Calculated properties

PuCmFe4 in R-3m, No. 166 was studied in r2SCAN meta-GGA, where its max. atomic moment equals 7.23 Bohr magnetons, its magnetic polarization J equals 0.49 T, its modulus of the electron spin polarization P(E_F) equals 80 % and its FM stabilisation energy against the most favourable competing order equals -227 meV per magnetic atom.

Within r2SCAN meta-GGA, Na4Ni3AuF12 in P21/c is found to have a max. atomic moment of 1.67 Bohr magnetons, a magnetic polarization J of 0.00 T and a FM stabilisation energy against the most favourable competing order of -31 meV per magnetic atom.

Fe2Mn3Li5N5 in Pmn21, No. 31 was studied in DFT-LDA (remark: the magnetic order is undecided), where its max. atomic moment equals 0.72 Bohr magnetons, its magnetic polarization J equals 0.16 T, its modulus of the electron spin polarization P(E_F) equals 15 % and its FM stabilisation energy against the most favourable competing order equals 2 meV per magnetic atom.

CrVGe2 in Cm, No. 8 was studied in r2SCAN meta-GGA, where its max. atomic moment equals 2.66 Bohr magnetons, its magnetic polarization J equals 0.00 T and its modulus of the electron spin polarization P(E_F) equals 0.00 %.